First-principles data

At the B3LYP-D4/C-PCM with 12 explicit outer waters level, [Ag(C2O4)2(H2O)]³⁻ dissolved in water (tetrahedral, singlet, ligand bound by 3 carboxyl O; ligand, in any protonation state: oxalate) shows a mean bond length from Ag to the ligand's carboxyl O of 2.324 Å, a mean bond length from Ag to water of 2.727 Å, a number of hydrogen bonds donated to the outer waters of 1 and a number of hydrogen bonds accepted from the outer waters of 10.